| formula | space group | functional | remark | result |
|---|---|---|---|---|
| tetragonal intermetallic Hf3Co2Au | P4/mmm | r²SCAN | metallic, and in good metals electrons carry most of the heat | K/μ 2.58; longitudinal sound velocity vL 4.08 km/s; transverse sound velocity 2.06 km/s; Debye-averaged speed of sound 2.31 km/s; Debye characteristic temperature 267 K; minimum lattice thermal conductivity 0.69 W/m-K |
| CsK2ZnH5 | I4/mcm | r²SCAN | - | V/N 19.2 Å³/atom |